Computed values

At the r²SCAN+rVV10 level, RbAgPuS3 (No. 11) shows a site moments (Ag) of -0.03 μB and a site moments (Pu) of 4.06 μB. According to r²SCAN+rVV10, Ba3EuBr4F4 (No. 99) has a site moments (Eu) of 6.80 μB. According to DFT-r2SCAN, HfZr2Zn2 (P4/mbm) has a site moments (Hf) of 0.24 μB and a site moments (Zr) of 0.09 μB. According to DFT-r2SCAN, YCmV2O8 (No. 119) has a site moments (Cm) of 6.41 μB. At the DFT-r2SCAN level, NiRh3Ga2 (No. 123) shows a site moments (Ni) of 1.10 μB. At the DFT-r2SCAN level, Mn2WGa (No. 225) shows a site moments (Mn) of 3.26 μB, a site moments (W) of -0.92 μB and a site moments (Ga) of -0.04 μB. At the r²SCAN+rVV10 level, K2Ce2InS6 (C2/m) shows a site moments (Ce) of 0.56 μB. At the DFT-r2SCAN level, ScRh2Cu (P4/mmm) shows a site moments (Sc) of -0.04 μB, a site moments (Rh) of 0.29 μB and a site moments (Cu) of 0.10 μB. At the r²SCAN+rVV10 level, Tl3Bi2CrSe6 (No. 12) shows a site moments (Cr) of 2.96 μB. At the DFT-r2SCAN level, Ti2CoPt (No. 10) shows a site moments (Co) of 1.38 μB and a site moments (Pt) of -0.05 μB. According to DFT-r2SCAN, Y8ZnIn3 (P63mc) has a site moments (In) of -0.04 μB. According to r²SCAN+U, MnNbVO6 (No. 29) has a site moments (Mn) of 4.12 μB, a site moments (Nb) of 0.04 μB and a site moments (V) of 0.19 μB. At the DFT-r2SCAN level, Co2Ni8Zn (C2/m) shows a site moments (Co) of 2.03 μB and a site moments (Zn) of -0.04 μB. At the r²SCAN+U level, AcFePuO6 (No. 149) shows a site moments (Fe) of 3.98 μB and a site moments (Pu) of 2.16 μB. According to DFT-r2SCAN, FrEuF3 (No. 221) has a site moments (Eu) of 6.72 μB. According to DFT-r2SCAN, Na2MnSb2S6 (No. 12) has a site moments (Mn) of 3.63 μB.